First-principles data

Crystal & Space group & Method & Volume [Å³ per atom] \\
\hline
Bi2MgTiO6 & R3 & r²SCAN & 12.6 \\
monoclinic Nd$_{6}$IrTe$_{5}$ & #12 & r²SCAN+rVV10 & 31.6 \\